| formula | symmetry | case | theory | remark | result |
|---|---|---|---|---|---|
| CuCrOS | Pm, no. 6 | - | LDA | - | theoretical widest gap in the density of states around E_F 0.422 eV; theoretical HOMO-LUMO gap 0.422 eV |
| HfVSi | P4/nmm, no. 129 | Al(Si) center, 1 in 8 | r2SCAN | - | cell length a 3.653 angstrom; unit cell dimension c 7.175 angstrom; ⟨d⟩ from the doped site to its 9 NNs 2.681 angstrom; ΔV_atom/V_atom 0.914 % |
| InBNSb(11-20) surface | P3m1, no. 156 | 7.2 Å film | r2SCAN | - | valence band maximum below the vacuum level 4.43 eV |
| RbScO₂(11-20) surface | R-3m, no. 166 | 6.4 Å film | PBE | - | electron affinity 1.05 eV |
| Hf2TiC3 | P-3m1 | neutral Ti vacancy, 24-atom cell, from the pure elements | r2SCAN | - | defect formation enthalpy ΔH_f 9.55 eV |
| PtPdSi₂(100) surface | Pmn2₁, no. 31 | 3.6 Å film | PBE | - | work function φ 4.87 eV |
| silica (SiO₂) | C2, no. 5 | Al(Si) center (site 2 of 4), 12.5% Al | LDA | - | cell spin magnetic moment 1 μB; maximum site-projected spin moment 0.117 μB |
| scheelite-type KO₄I(001) surface | - | 6.5 Å film | PBE | - | E_surf 0.13 J/m² |
| YSc₂F₉ | P-3m1, no. 164 | - | LDA | doubtful | direction-averaged hole mass m_h (harmonic mean) 3.727 m0 |
| InGaSSe | Cm, no. 8 | - | PBE+D3(BJ) | - | average electron effective mass 0.13 m0 |
| InGaAl₄N₆ | Pm, no. 6 | - | mBJ | doubtful | direction-averaged hole mass m_h (harmonic mean) 0.985 m0 |
| GaNO4 | I-4 | - | SevenNet-0 (machine-learned potential) | - | enthalpy of formation -0.60 eV/atom |
| Nb₄C₂PS | P-6m2, no. 187 | - | r2SCAN | - | DOS within ~0.2 eV of E_F 0.403 states/eV per atom |
| Li6VCl8 | Fm-3m | - | LDA | - | maximum site-projected spin moment 2.432 μB |
| KHg₂(110) surface | Imma, no. 74 | 9.0 Å film | revPBE | - | E_surf 0.52 J/m² |
| rhombohedral chromium(III) chloride | R-3, no. 148 | nanosheet, 2 layers | r2SCAN+rVV10 | - | energy of cleavage 0.23 J/m² |
| InSn(010) surface | C2/m, no. 12 | 4.9 Å film | PBEsol | doubtful: the k-mesh, or the interpolation on it, may be too coarse | DOS within ~0.2 eV of E_F 0.542 states/eV per atom |
| TaPtAl₂(010) surface | Pmc2₁, no. 26 | 17.0 Å film | LDA | - | DOS within ~0.2 eV of E_F 0.665 states/eV per atom |
| NaLiTa₂O₆ | R3, no. 146 | Hf(Ta) center (site 2 of 2), 1 in 8 | r2SCAN | doubtful | cell spin magnetic moment 1 μB |
| PtPdSi(010) surface | C2/m, no. 12 | 7.9 Å film | PBEsol | - | work function φ 5.07 eV |
| A15 trimolybdenum silicide | Pm-3n, no. 223 | neutral Vac(Mo) center, 32-atom cell, Mo-rich | PBEsol | - | defect formation enthalpy ΔH_f 2.48 eV |
| tungsten diselenide (WSe₂) | - | As(Se) center in a sheet, 1 in 24 | PBE | doubtful: the k-mesh, or the interpolation on it, may be too coarse | work function φ 5.14 eV |
| trirutile-type MgBi₂O₆ | - | - | LDA | doubtful: it includes the strain energy of another functional's geometry | enthalpy of formation -1.63 eV/atom |
| CdHgSeTe(11-20) surface | P3m1, no. 156 | 6.8 Å film | LDA | - | valence band maximum below the vacuum level 5.72 eV |